First-principles data

Calculations on Ba2Mg12Al5 [R-3m] with r²SCAN yield a barium 5p occupation number per atom of 6.0, an occupied Ba 5p band center relative to the Fermi level of -13.71 eV, an aluminum 3p occupation number per atom of 3.1 and an occupied Al 3p band center relative to the Fermi level of -2.73 eV.
With r²SCAN+rVV10, we obtain for YMnInSe3 [P21/m] a selenium 4p occupation number per atom of 4.7 and a mean energy of the filled selenium 4p states measured from the valence band edge of -2.71 eV.
Calculations on Zr4Zn2In5 [P2/m] with r²SCAN yield a zirconium 4d occupation number per atom of 3.3, an occupied Zr 4d band center relative to the Fermi level of -1.69 eV, a zinc 3d occupation number per atom of 9.9, an occupied Zn 3d band center relative to the Fermi level of -7.40 eV, an indium 5s occupation number per atom of 1.1 and an occupied In 5s band center relative to the Fermi level of -6.00 eV.
Calculations on ScNiRhAl [F-43m] with r²SCAN yield an aluminum 3p occupation number per atom of 2.4 and an occupied Al 3p band center relative to the Fermi level of -3.38 eV.